DFT results

r²SCAN+D3(BJ) gives SrHOBr [P63mc] a formation energy of -2.3 eV/atom.
LDA predicts that VGeAs [I4mm] has a formation energy of -0.3 eV/atom.